Calculated properties

Task: estimate the vdW-DF-C09 result for the (001) surface of orthorhombic Ni2Cu3 [Immm] (thickness t = 6.2 Å).
Answer: theoretical E_g 0.00 eV

Task: estimate the GGA-PBE result for a Bi_Te× center (next to 4 Bi and 2 Sb) in a sheet of BiSbSe2Te (20-atom supercell).
Answer: electron affinity 5.01 eV

Q: What does GGA-PBEsol give for a freestanding sheet of In6Te5S (remark: doubtful)?
A: The ionisation energy is 5.27 eV.

Task: estimate the SevenNet-l3i5 (machine-learned potential) result for the (110) surface of AuPt [P4/mmm] (11.9 Å film).
Answer: surface energy per unit area 1.26 J/m2

Q: What does r²SCAN give for a freestanding sheet of 1T-HfS2 (layer number N = 1)?
A: The electron affinity is 5.06 eV.

Task: estimate the GGA-PBEsol result for MnFeNi [P3m1].
Answer: density of states N(E) averaged over approximately E_F ± 0.4 eV 1.395 states/eV per atom

Task: estimate the PBE+D3(BJ) result for a Sb_Se center in trigonal In4Te2SeS [P3m1] (1-in-4 replacement).
Answer: theoretical widest band gap in the vicinity of the Fermi level 0.235 eV and theoretical ε(lowest unoccupied) − ε(highest occupied) 0.000 eV

Task: estimate the LAK result for rhombohedral CsPt2Se3 [R-3m].
Answer: formation enthalpy -0.83 eV per atom

Q: What does GGA-PBEsol give for the (100) surface of orthorhombic TiPtSi2 [Pmn21] (thickness t = 3.6 Å) (remark: doubtful)?
A: The workfunction is 3.85 eV.

Task: estimate the PET-OMAD-S+D3(BJ) (machine-learned potential) result for Ga5P2As3 [Imm2].
Answer: formation enthalpy -0.31 eV per atom

Task: estimate the GGA-PBE result for the (10-10) surface of TaNbC2 [R-3m] (4.6 Å film).
Answer: surface energy per unit area 3.40 J/m2

Q: What does GGA-PBEsol give for a V_In× center (site 1 of 3) in trigonal InAlN2 [P3m1] (36-atom supercell) (remark: doubtful: the moment doesn't fit the electron count, so bands are partly filled on this k-mesh)?
A: The cell spin magnetic moment is 2.839 μB and the maximum local spin moment is 0.486 μB.

Q: What does GGA-PBE give for orthorhombic MnFe2Co [Imm2]?
A: The volume is 11.4 Å³ per atom.

Q: What does LDA give for a freestanding sheet of rhombohedral PtTe [R-3m] (number of layers: 2)?
A: The workfunction is 4.83 eV.

Task: estimate the LDA result for a F_H center in fluorite-type NbH2 [Fm-3m] (1-in-16 replacement).
Answer: density of states N(E) averaged over approximately E_F ± 0.4 eV 0.334 states/eV per atom

Task: estimate the GGA-PBE result for the (110) surface of cubic VB [Fm-3m] (thickness t = 6.1 Å).
Answer: theoretical E_g 0.00 eV
In experiments on bulk VB (Cmcm), the band gap is 0 eV (metallic, no gap).

Task: estimate the MACE-MPA-0 (machine-learned potential) result for a neutral Mg-on-La antisite (10-fold site) in La4MgOS6 [P63mc] (24-atom cell, from the pure elements).
Answer: E_form 3.20 eV

Q: What does GGA-PBEsol give for the (11-20) surface of rhombohedral Ga5PAs4 [R3m] (thickness t = 4.0 Å)?
A: The average nearest-neighbour interatomic distance is 2.369 Å, the film thickness t from the outermost nuclear positions is 2.561 Å and the shortest interatomic distance is 2.288 Å.

Task: estimate the GGA-PBE result for In2Ga3As5 [R3m].
Answer: length of lattice vector a 4.192 Å and c-axis length 51.45 Å

Task: estimate the GGA-PBEsol result for an Al_Sc center in rhombohedral Sc2O3 [R-3c] (1-in-16 replacement).
Answer: length of lattice vector a 5.290 Å, c-axis length 14.08 Å, ⟨d⟩ from the doped site to its 6 NNs 1.982 Å and ΔV/V (per-atom volumes) -1.699 %

Task: estimate the GGA-PBEsol result for the (100) surface of orthorhombic MoGe2 [Pnma] (thickness t = 12.6 Å).
Answer: surface energy per unit area 2.05 J/m2

Q: What does r²SCAN give for tetragonal Fe3Co2Pt [P4/mmm]?
A: The density of states N(E) averaged over approximately E_F ± 0.2 eV is 0.480 states/eV per atom, the spin polarisation in the vicinity of the Fermi level is -46.12 % and the maximum local spin moment is 3.163 μB.

Q: What does GGA-PBE give for rhombohedral Sn2SSe [R-3m]?
A: The volume is 26.4 Å³ per atom.

Q: What does GGA-PBE give for a Cl_B center (next to 6 Cr and 3 Ti) in hexagonal TiCrB [P-62m] (11.1% Cl-doped)?
A: The density of states N(E) averaged over approximately E_F ± 0.4 eV is 0.717 states/eV per atom, the spin polarisation in the vicinity of the Fermi level is -2.17 %, the cell spin magnetic moment is 9.414 μB and the maximum local spin moment is 1.098 μB.